Calculated properties

1. monoclinic ordered Ga0.75Al0.25As (space group Cm, No. 8), biaxial ε_∥ = -1%, (001) plane: DFT (PBEsol) (remark: without LO-TO splitting) top optical phonon 365 cm-1
2. alpha-AuTi3 (space group Pm-3m): DFT (r2SCAN) bulk modulus 144 GPa
3. hexagonal AlB2N3 (space group P6_3/mmc, No. 194), at 3 gigapascals: PBE+D3(BJ) (remark: without LO-TO splitting) top optical phonon 1437 cm-1
4. hexagonal molybdenum monophosphide: LDA (VWN) density of states within about 0.2 eV of the Fermi level 0.385 states/eV per atom, mean Fermi velocity 6.291 10⁵ m/s
5. orthorhombic TiW4 (space group Fmmm, No. 69), biaxial ε_∥ = +0.8%, (001) plane: EAM (force field) volume 16 Å³/atom
6. monoclinic CaZnCl4 (space group P2/m, No. 10): PBE+D3(BJ) lowest optical phonon at the zone centre (negative if imaginary) 55.26 cm⁻¹, mean electronic relative permittivity 3.173, long-wavelength refractive index (mean over directions) 1.781
7. orthorhombic La2CdPb (space group Amm2, No. 38): RPBE volume 35 Å³/atom
8. tetragonal ordered PbS0.2Te0.8 (space group I4/mmm, No. 139): PET-OMat-S (machine-learned potential) shear modulus (Hill average) 19.48 GPa, Young's modulus (Hill average) 50.16 GPa, elastic constant C11 64.14 GPa, elastic constant C12 41.43 GPa, elastic constant C13 11.97 GPa, elastic constant C33 94.95 GPa
9. Ta3CN2 (space group Cm): DFT (LDA) density of states within about 0.4 eV of the Fermi level 0.233 states/eV per atom
10. tetragonal CdZrO2Br2 (space group P4mm, No. 99): HSE06@PBE computed band gap 3.0 eV
11. PtPd2IrSi4 (space group Pm): LAK (remark: doubtful: it includes the strain energy of another functional's geometry) energy of formation -0.5 eV/atom
12. cubic Pb2SnTiO6 (space group Fm-3m, No. 225): DFT (PBEsol) (remark: without LO-TO splitting) top optical phonon 798 cm-1